formula; space group; theory; shear modulus μ [GPa]; E-modulus [GPa]
NiPt3Si4; P21/m; GGA-PBEsol; 82; 215
trigonal C1 N1 Ti3; P3112; r²SCAN; 127; 314
orthorhombic Ni1 Pd2 Sr5 Zn2; Cmc21; r²SCAN; 17; 43
triclinic Na11 S16 Sb3; P1; r²SCAN; 9; 22
tetragonal Nb3 O10 Ru2; P42/mnm; r²SCAN; 100; 265
tetragonal C1 La1 Si2 W2; P4/mmm; r²SCAN; 122; 300
tetragonal Ca1 Sb2 Te1 Y2; I4/mmm; r2SCAN+rVV10; 37; 91
tetragonal B1 N3 Ni2 Sr2; P4/mmm; r²SCAN; 25; 69
hexagonal Ir3 Mo3 Pt1; P63/m; r2SCAN+rVV10; 162; 417
rhombohedral Al3 Co1 O6; R-3c; r2SCAN+U; 166; 411
cubic Ba7 K1 Nb4 O24 Sc4; P-43m; r²SCAN; 95; 238
monoclinic B1 Ga7 N8; Cm; r²SCAN; 123; 309
tetragonal Ag11 Be1 Mg4; P4mm; r²SCAN; 21; 59
tetragonal Ge1 Hg1 Na2 S4; I-4; r²SCAN; 9; 25
monoclinic Bi1 K1 Na11 Nb3 O16; C2; r²SCAN; 38; 96
monoclinic Rb3 S12 Sc8; C2/m; r2SCAN+rVV10; 45; 111